HSE06 on r²SCAN geometries gives an O atom (bonded to 1 In and 2 Ga; 3.18 Å from the defect) at an O vacancy (charge +2; the missing O was bonded to 1 In and 2 Ga; nearest metals Ga at 1.8 Å, Ga at 2.3 Å, In at 2.5 Å, In at 3.1 Å and In at 3.4 Å) in a-InGaO (In:Ga = 1:1) (remark: such values missed their lab check; a learned potential made the glass) a ¹⁷O C_Q of -4.81 MHz.
GGA-PBEsol gives oxygen grain-boundary diffusion along the CSL Σ5 (310)[001] symmetric tilt boundary in face-centred cubic iridium (remark: the same calculation in r2SCAN missed its lab check) a diffusion activation energy along [001], including any defect formation of 1.39 eV, a diffusion activation energy along [1-30], including any defect formation of 0.92 eV, a minimum activation energy over directions, referenced to bulk diffusion of -1.73 eV and a ΔQ + E_seg for the direction of lowest activation energy, with ΔQ = Qgb − Q_bulk of -3.40 eV.
RPBE//rev-vdW-DF2 gives the reaction AlH(CH3)2* → AlH(CH3)* + CH3* on Al/Sc-terminated Al3Sc(111) precovered with 2.5 (MeCp) per nm² (2.03 nm² surface supercell) (remark: the surface itself rearranges; the layer rearranges into a higher form than its reference, and a lower one may exist; may include a further rebuilding of the surface) an intrinsic activation energy of the surface step, from the adsorbed reactant of 0.54 eV.
r²SCAN+rVV10 gives a free-standing Hf0.5Zr0.5O2 slab (parent phase: antipolar orthorhombic Pbca, orientation: (001), cation layers: 6) (indexed with a = 10.0 Å, b = 5.2 Å, c = 5.1 Å, Hf and Zr on alternating planes, each surface with 2 NH in place of O per 53 Å²) (remark: not checked against measurements) a surface energy per unit area (mean of both faces, relative to the crystal and free NH3 and H2O at 0 K) of 2.8 J m-2, an energy above the monoclinic bulk (space group P21/c), with NH3 and H2O referenced to the free molecules at 0 K of 791.3 meV per cation and a polymorph energy of the bulk from which the slab was cut, measured from the monoclinic (P21/c) bulk of 22.0 meV per cation.
r²SCAN predicts that interstitial O in amorphous In-Ga-Zn oxide (In:Ga:Zn = 5:1:3) (at a site where it rests at charge 0 as a peroxide ion, with O bonded to Zn at 1.97 Å, In at 2.35 Å, and O bonded to In at 2.11 Å, In at 2.16 Å) (remark: a learned potential made the glass; not checked against measurements, and a related check on crystals missed; one site in one model) has a transition level ε(0/2-) measured from the VBM of 0.37 eV.
r²SCAN gives an O atom (bonded to 1 Ga and 2 Zn; 3.74 Å from the defect) at an O vacancy holding two H (charge +2; as one H on metal and a hydroxyl; the missing O was bonded to 1 Ga and 3 Zn; nearest metals Ga at 1.7 Å, Zn at 2.1 Å, Zn at 2.3 Å, Zn at 2.9 Å and Ga at 3.4 Å) in amorphous Ga-Zn oxide (Ga:Zn = 1:2) (remark: not checked against measurements; a learned potential made the glass; without the cell's charged background, about 0.2 eV higher per unit of positive charge; with the core hole its sign may differ) an initial-state O 1s core-level shift (CLS) from the mean O binding energy in the defect-free film of 0.61 eV and a change in the atom's initial-state O 1s binding energy on introducing the defect of 0.30 eV.
GGA-PBEsol predicts that perovskite BaTiO3 with 1 La for Ba and 1 Li for Ba in 8 formula units (lowest arrangement found, stress-free, space group P4mm, pseudocubic axes a ≤ b ≤ c, single domain at 0 K and fixed strain) (remark: the same calculation in r2SCAN+rVV10 missed its lab check; a very soft mode makes the permittivity uncertain along one axis; functionals disagree over twofold along one direction; the cell is polar, so this may be a frozen ferroelectric's response) has a Tr(ε_static)/3 of 840, a static k-value in the a direction of 1240, a static permittivity εb of 1240 and an εc(0) of 32.8.
DD-PBE0 on HSE06 geometries predicts that S_Si in elemental silicon-I (charge +1, spin 1/2, about Td symmetry, nucleus: Si with 4 Si at 2.36 Å, 6.59 Å from the atom with the most spin, mean of 12 alike) has a spin density integrated over the atom's Voronoi cell of 0.001 electrons.
rev-vdW-DF2//r²SCAN+rVV10 gives the etch step (*O)SiF3 + Cl(g) → *O• + SiClF3(g) (Cl• breaking the last Si-O back bond, from the Si side; once the site has reacted with 1 HF) on amorphous SiO2 with 4.1 F per nm² (at a site where one Si atom starts bonded to F at 1.56, F at 1.56, F at 1.57, O at 1.60 Å, 1.45 nm² cell) (remark: not checked against measurements; one patch of a glass that a learned potential made; one site of one small amorphous model; the surface is metastable, as it has a lower form; without the halogen atom's spin-orbit coupling) an adsorption energy E_ads prior to reaction, with negative values for exothermic adsorption of -0.23 eV, a ΔE_rxn (separated reactants → separated products) of 1.14 eV and a reaction energy with products still adsorbed, relative to the separated reactants of 0.70 eV.
LAK on r²SCAN geometries predicts that an O atom (bonded to 2 In and 2 Zn at 1.97 to 2.28 Å) in amorphous In-Ga-Zn oxide (In:Ga:Zn = 2:1:3) (defect-free, quenched sample 5) (remark: such values missed their lab check; a learned potential made the glass) has a ¹⁷O C_Q of -3.25 MHz.
RPBE on r²SCAN+rVV10 geometries predicts that single Hf atom on unsupported 1H-phase MoSe2 monolayer with one substitutional O at an upper-face Se site (remark: the same calculation in r2SCAN+rVV10 missed its lab check; the highest hop lies on one face, not in the crossing) has an ETS (through-sheet penetration, free atom = 0) of -1.80 eV and a transition-state energy for passing through the sheet, relative to an adatom on the pristine sheet of -0.33 eV.
r²SCAN with HSE06 band edges predicts that Er_Al in ordered Ga0.75Al0.25P in No. 215 (ordered compound, μi set to the pure elements) (remark: the guest's 4f shell is frozen; not checked against measurements) has a defect formation energy at mid-gap of 0.26 eV and a lowest-formation-energy charge state at midgap of 0.00 e.
ωB97M-V/C-PCM//B3LYP-D4 gives Si-H bond oxidation by HO2⁻ in water (Si cluster model SiH(SiH3)2-H) (stepwise oxidative pathway, 1 M etchant, 2 added explicit waters) (remark: this method missed its lab check; probably too high, as this functional overestimates saddles with a long O-O bond) a Gibbs free energy barrier at 25 °C (largest rise from the reactants or any preceding minimum) of 77.4 kJ/mol and a common logarithm of the transition-state theory (TST) rate per bond per second in 1 molar etchant at 25 °C of -0.8.
r²SCAN+rVV10 predicts that the band of the rock of NH2 bonded to Si (mixed with the wag of NH2 bonded to Hf and Si; the higher in wavenumber of 2 such; 2 modes per cell) at the reacting site after the step N-H* + HfBr4 → N-HfBr3* + HBr on β-Si3N4(0001) with 6.0 NH2 and 6.0 NH per nm² (1.5 nm² cell) (remark: not checked against measurements; the product may have lower forms) has an absolute IR intensity A per cell (E-field perpendicular to the surface) of 38 km/mol.
optB88-vdW on rev-vdW-DF2 geometries predicts that an ordered monolayer of the phosphonic acid C8H19O3P (R-PO(OH)2 → RPO3H* + ½ H2, R = octyl) on clean platinum (111) surface (packing density 3.75 molecules/nm², 1 per supercell) (remark: not checked against measurements; noisy by about 0.05 eV) has a Φ_bare of 6.00 eV.
binary-encounter-Bethe (BEB) theory on G0W0 levels//ωB97X-D3(BJ) gives gaseous n-C3F7OCF=CF2 (name: perfluoro(propyl vinyl ether)) (remark: not checked against measurements) an electron-impact ionisation rate coefficient for Maxwellian electrons at kT = 2 eV of 7.7e-17 m³/s, an electron-impact ionisation rate coefficient for Maxwellian electrons at kT = 3 eV of 9.4e-16 m³/s, an electron-impact ionisation rate coefficient for Maxwellian electrons at kT = 5 eV of 9.7e-15 m³/s and an electron-impact ionisation rate coefficient for Maxwellian electrons at kT = 10 eV of 7.7e-14 m³/s.
HSE predicts that the Si_Ge-Va_O associate in rutile germanium(IV) oxide in No. 136 (charge +1, spin 1/2, about C2v symmetry, nucleus: O with 3 Ge at 1.88 to 1.90 Å, 1.9 Å from the atom with the most spin, mean of 4 alike) (remark: this charge is never the stable one) has a site-projected net spin of p character (PAW sphere) of 0.024 electrons.
HSE06 on r²SCAN geometries predicts that an O atom (bonded to 1 In, 1 Ga and 1 Zn; to 1 In, 1 Ga and 2 Zn without the defect; 2.78 Å from the defect) at an O vacancy holding one H (charge -1; as H on metal; the missing O was bonded to 1 In, 2 Ga and 1 Zn; nearest metals Ga at 1.8 Å, Ga at 2.2 Å, In at 2.5 Å, Ga at 3.0 Å and Zn at 3.2 Å) in amorphous InGaZnO_x (In/Ga/Zn molar ratio 3/2/1) (remark: such values missed their lab check; a learned potential made the glass; it may ionize in a larger cell; metals trap two of the electrons, and in HSE06 such forms are almost never as stable as charge +1; includes a lasting rearrangement of the glass) has a ¹⁷O C_Q of 4.31 MHz.
r²SCAN predicts that an In atom (bonded to 5 O; 3.67 Å from the defect) at an O vacancy holding one H (charge +1; as H on metal; the missing O was bonded to 3 Ga; nearest metals Ga at 1.8 Å, Ga at 2.0 Å, Ga at 2.5 Å, Ga at 3.4 Å and In at 3.6 Å) in amorphous InGaZnO_x (In/Ga/Zn molar ratio 1/4/1) (remark: not checked against measurements; a learned potential made the glass; without the cell's charged background, about 0.2 eV higher per unit of positive charge; with the core hole its sign may differ) has an initial-state In 1s core-level shift (CLS) from the mean In binding energy in the defect-free film of 0.10 eV and a change in the atom's initial-state In 1s binding energy on introducing the defect of 0.06 eV.
HSE predicts that the N_Si–H complex near the Si(001)/HfO2 interface (in the silicon, 1.8 Å away from interface 1 with HfO2, top (001) face) (remark: one site in one model; includes a wider rearrangement of the stack; the passivant doesn't stay bonded at the defect; not checked against measurements) has an energy released on binding a free H atom, with the defect in charge state +1 both before and after of 1.60 eV and an energy released on binding a free H atom, with the defect in charge state -1 both before and after of 1.67 eV.
optB88-vdW//rev-vdW-DF2 gives RhCl3 adsorbed on the mixed aluminum/rhodium-terminated (110) face of RhAl already covered with 7.9 CH3 species per square nanometer (1.01 nm² surface supercell) (remark: the same calculation in rev-vdW-DF2 missed its lab check on clean surfaces; an adsorbed state may be short-lived; it may split as it lands) an adsorption energy relative to that on the clean surface (positive = destabilized) of 2.83 eV.
r²SCAN on r²SCAN+rVV10 geometries predicts that 2H-MoTe2:V (P63/mmc, 12.5% Mo-site substitution, [V] = 1.6×10²¹ cm⁻³) (bulk layered structure, periodically repeated neutral impurities, r2SCAN+rVV10 lattice of the pure host, spin-orbit coupling not included) (remark: the same calculation in HSE06 missed its lab check) has a plasma effective mass of holes (undoped host, rigid bands, same carrier density) of 1.42 m_0 and an unscreened plasma frequency ħω_p (rigid-band model of the undoped host, same hole density) of 1.25 eV.
G0W0@ωB97X-D3(BJ)//ωB97X-D3(BJ) predicts that gaseous Mo(cod)(CO)3 (name: tricarbonyl(1,5-cyclooctadiene)molybdenum) (remark: not checked against measurements) has a binding energy of occupied level 25 counted down from the HOMO, degenerate levels counted once of 22.6 eV, a binding energy of occupied level 26 counted down from the HOMO, degenerate levels counted once of 24.8 eV, a binding energy of occupied level 27 counted down from the HOMO, degenerate levels counted once of 26.4 eV and a binding energy of occupied level 28 counted down from the HOMO, degenerate levels counted once of 33.3 eV.
optB86b-vdW on r²SCAN geometries predicts that Sc_i in Ta5N6 in No. 193 (remark: not checked against measurements) has a Sc defect formation energy (reference: elemental bulk Sc) of -1.64 eV.
optB88-vdW on rev-vdW-DF2 geometries gives an ordered monolayer of the thiol C10H5F17S (R-SH → RS* + ½ H2, R = 1H,1H,2H,2H-perfluorodecyl) on clean rhenium (0001) surface (packing density 2.54 molecules/nm², 1 per supercell) (remark: this kind of calculation missed its lab check; such changes were mostly too negative; noisy by about 0.05 eV) a work-function modification Δϕ due to the coating of -0.70 eV.
r²SCAN predicts that Ca on Y's site next to Si on Y's site in cubic Y2O3 in Ia-3 (charge +1, C1 symmetry, local vibrational mode: the highest of 4, mainly a stretch of O-Si) (remark: its lab check passed, but had no case like this) has a ²⁸Si→³⁰Si isotope shift of the harmonic frequency for the defect's Si atom of -12.2 1/cm and a change in harmonic vibrational frequency on ¹⁸O labelling of one ¹⁶O lying 1.67 Å from the Si of the defect of -11.1 1/cm.
rev-vdW-DF2 predicts that the reaction Zr(MeCp)2(CH3)* → Zr(MeCp)(CH3)* + (MeCp)* on Si-terminated ZrSi2(021) (axes c < a < b) (remark: this method puts whole depositions too far uphill) has a reaction energy E_rxn, non-interacting separate adsorbates of -0.37 eV.
HSE06 on r²SCAN geometries predicts that Mo-substituted rutile GeO2 (P42/mnm) ([Mo] = 1.5×10²¹ cm⁻³, 4.17% of Ge sites) (without spin-orbit coupling, periodic arrangement of neutral dopant atoms, undoped bulk r2SCAN cell dimensions) (remark: not checked against measurements) has a Mo character at the bottom of the conduction band of 0.6 % and a CBM exchange splitting ΔEex (minority − majority) of 0.015 eV.
ωB97X-D3(BJ) gives the gas-phase protolysis Nb((CH3)3CN)(N(CH3)2)3 + (CH3)3CNH2 → Nb((CH3)3CNH)((CH3)3CN)(N(CH3)2)2 + HN(CH3)2 a S(products) − S(reactants) at 298 K and 1 bar of -1.3 J/(mol K) and a vibrational zero-point term in ΔrH of -0.4 kJ/mol.
r²SCAN+rVV10 predicts that the reaction O-H* + O-AlMe2* → (O)2AlMe* + CH4 (later ligand exchange; following O-H* + AlMe3 → O-AlMe2* + CH4; the grafted Al is bonded to two O and one OH of the surface) on hydroxylated monoclinic HfO2(001), with 7.6 bridging OH per nm² (1.06 nm² cell) (remark: not checked against measurements; other bonds change too) has an energy of the separated products relative to the initial state of -0.85 eV, a reaction energy to the adsorbed products, before desorption of -1.12 eV and an energy change on desorption of the product molecule (adsorbed → gas) of 0.27 eV.
ωB97X-D3(BJ) predicts that the reactant complex of the gas-phase ligand exchange Pt(acac)2 + Al(CH3)2Cl → Pt(acac)Cl + Al(acac)(CH3)2 (singlet; acac: acetylacetonate) has an Al–O distance (bond formed in the reaction) of 1.98 angstrom and a Mayer bond order of the Al–O bond formed in the reaction of 0.43.
harmonic transition-state theory on optB88-vdW//rev-vdW-DF2 predicts that the reaction Co(tmeda)Cl2* → Co(CH3N(CH2)CH2CH2N(CH3)CH3)Cl2* + H* on Co/Si-terminated CoSi(100) precovered with 14.1 Si per nm² (1.56 nm² cell, tmeda: tetramethylethylenediamine) (remark: the same calculation in rev-vdW-DF2 missed its lab check on clean surfaces' barriers; the surface itself rearranges; an adsorbed state may be short-lived; may be too fast, as any rise to the separated fragments isn't counted) has a log10 k_fwd (s⁻¹) at 200 °C of -1.4, a log10 k_fwd (s⁻¹) at 300 °C of 1.4 and a log10 k_fwd (s⁻¹) at 400 °C of 3.3.